According to GGA-PBE, ZrAlB4 (space group Pmmm) (remark: without LO-TO splitting) has a maximum zone-center phonon frequency (no LO-TO splitting) of 933 cm⁻¹. At the PET-OMAD-S (machine-learned potential) level, CaBe2Sb2 (space group P-3m1) shows a heat of formation of -0.3 eV per atom.